Computed values

Crystal  Symmetry  Theory  Remark  E − E(I-4) [meV/atom]
Li2ZnSnS4  I-42m  optB88-vdW  doubtful: it includes the strain energy of another functional's geometry  7.65